DFT results

Within r2SCAN+rVV10, Mg4Zn11FeSe8Te8 (space group P3m1) is found to have a highest spin magnetic moment among all atomic sites of 3.384 μB.
The (11-20) face of VHfCr2N4 (space group R3m) (d_slab = 4.5 Å) was studied in DFT-r2SCAN (remark: doubtful), where its highest spin magnetic moment among all atomic sites equals 3.099 μB.
Within r2SCAN+D4, a neutral V_Rb center in AuKRbSb (space group P2_1/m) (32-atom supercell) (remark: doubtful: the result may have an error that comes from the set-up or the analysis) is found to have a highest spin magnetic moment among all atomic sites of 0.078 μB.
A Se_Cl center (18-fold site) in Ba7F12Cl2 (space group P-6) (substituted fraction x = 1/4) was studied in DFT-r2SCAN (remark: doubtful), where its highest spin magnetic moment among all atomic sites equals 0.821 μB.